rhombohedral NiPd<sub>3</sub>PtZr (R3m, no. 160)
functional: SevenNet-l3i5 (machine-learned potential)
remark: doubtful: the cell and its end members may not have kept one structure
ΔE<sub>mix</sub> vs. F-43m ZrPtNi<sub>4</sub> and F-43m ZrPtPd<sub>4</sub>: -3.274 meV/atom

orthorhombic Ni<sub>2</sub>Pd<sub>2</sub>PtZr (Imm2, no. 44)
functional: DFT-LDA
remark: doubtful: the cell and its end members may not have kept one structure
ΔE<sub>mix</sub> vs. F-43m ZrPtNi<sub>4</sub> and F-43m ZrPtPd<sub>4</sub>: 11.12 meV/atom